Computed values

Within r2SCAN, hexagonal La4BaSi3O13 (space group P63, hexagonal) is found to have an energy to release solid SiO2 of 1.40 eV per formula unit of SiO₂.